DFT results

ordered ZnSe0.5Te0.5 in I-42d, #122 / PBEsol / elastic Debye temperature: 246.4 K
Pb2HgF6 in Immm / PBEsol / elastic Debye temperature: 185.1 K
ordered Ba0.5Sr0.5PtTe in Imm2, #44 / r2SCAN / elastic Debye temperature: 191.9 K
HfGe6C7 in Imm2, #44 / PET-OMAD-S (machine-learned potential) / elastic Debye temperature: 545.0 K
Sn4Zn2Sr3 in C2/m, #12 / PBEsol / elastic Debye temperature: 229.8 K
ordered MgSe0.5S0.5 in P-4m2, #115 / r2SCAN / elastic Debye temperature: 309.2 K
RuFe2Cr12 in I4/m, #87 / PET-OMat-S (machine-learned potential) / elastic Debye temperature: 533.8 K
BaO4 in C2/c, #15 / PBEsol / elastic Debye temperature: 238.5 K
NbV2C in Cmcm / PBEsol / elastic Debye temperature: 664.8 K
Pt5PdCo6 in Immm / PET-OMat-S (machine-learned potential) / elastic Debye temperature: 353.4 K
NiTa in P4/nmm, #129 / PBEsol / elastic Debye temperature: 343.0 K
Pt2Ni5CoFe6 in Amm2, #38 / EAM (force field) / elastic Debye temperature: 340.1 K